Computed values

According to r2SCAN, a neutral V-on-W antisite in ZrV4W (F-43m) (24-atom cell) has a density of states within about 0.4 eV of the Fermi energy of 1.400 states/eV per atom.